* tetragonal strontium molybdate(VI), at 16 GPa: GLLB-SC (remark: doubtful) hole mass (harmonic mean over directions) 3.306 m_e
* SnHgLi<sub>2</sub>S<sub>2</sub>Te<sub>2</sub> (C2): OFR2 (remark: doubtful) hole mass (harmonic mean over directions) 0.375 m_e
* Hg<sub>2</sub>ZnMgSeTe<sub>3</sub> (Aem2): r2SCAN hole mass (harmonic mean over directions) 0.409 m_e, energy relative to the Pmm2 order -8.618 meV/atom
* delafossite silver gallate (R-3m), biaxial ε<sub>∥</sub> = +1.5%, (0001) plane: r2SCAN hole mass (harmonic mean over directions) 0.866 m_e, energy relative to the unstrained cell 5.078 meV/atom, mean in-plane stress, positive in tension 4.612 GPa
* cesium tetrafluoromanganate(II) (Fmmm): LDA (remark: doubtful) hole mass (harmonic mean over directions) 7.782 m_e
* dinitrogen monoxide (Pnma), at 8 GPa: GLLB-SC (remark: doubtful) hole mass (harmonic mean over directions) 3.756 m_e
* titanium orthosilicate (I4<sub>1</sub>/a), +4.5% [110] uniaxial strain: r2SCAN (remark: doubtful) hole mass (harmonic mean over directions) 1.376 m_e
* BaSrPb2Se4 (P2/m, No. 10): r2SCAN hole mass (harmonic mean over directions) 0.372 m_e, shear modulus (Hill average) 25.89 GPa, Young's modulus (Hill average) 65.43 GPa, Poisson's ratio (Hill average) 0.264, longitudinal speed of sound in a polycrystal 3.594 km/s